Simulation summary

With PBEsol, we obtain for SrZn3Ag2 in P6/mmm (on the lattice of SrAu3Ag2) a ρ(300 K) of 17 micro-ohm cm.
With PBEsol, we obtain for BaMgAg2Au in Imm2 a ρ(300 K) of 18 micro-ohm cm.
With PBEsol, we obtain for ZnYSr in P4/nmm (remark: doubtful) a ρ(300 K) of 161 micro-ohm cm.
With PBEsol, we obtain for Co2Si2Ge in P-3m1 (cell parameters taken from Co2Ga2Ge) a ρ(300 K) of 42 micro-ohm cm.
With PBEsol, we obtain for AuNi4Hf in F-43m a ρ(300 K) of 13 micro-ohm cm.
With PBEsol, we obtain for Al3BaSi in I4mm (cell parameters taken from BaGa3Si) a ρ(300 K) of 18 micro-ohm cm.
Calculations on NiAu2In in P4/mmm with r2SCAN yield a ρ(300 K) of 18 micro-ohm cm.
Calculations on Cu3Si in P4/mmm with r2SCAN yield a ρ(300 K) of 6 micro-ohm cm. In experiments on Cu3Si (phase not stated), the resistivity is 53 μΩ cm (film, 293 K).